Crystal  Space group  Method  Result
monoclinic K₂ZrF₆  C2/c  DFT (r2SCAN)  mean Bader atomic volume of potassium 18.1 Å^3; mean Bader atomic volume of zirconium 9.3 Å^3; mean Bader atomic volume of fluorine 14.0 Å^3
monoclinic C₆H₅FN₂O₄  Pc  r2SCAN+rVV10  mean Bader atomic volume of carbon 6.7 Å^3; mean Bader atomic volume of hydrogen 4.1 Å^3; mean Bader atomic volume of oxygen 17.4 Å^3; mean Bader atomic volume of nitrogen 11.9 Å^3; mean Bader atomic volume of fluorine 15.6 Å^3